DFT results

| formula | symmetry | functional | average DOS within approximately ±0.4 eV of the Fermi level [states/eV per atom] |
|---|---|---|---|
| trigonal SnGeSi4 | P-3m1 | rev-vdW-DF2 | 0.099 |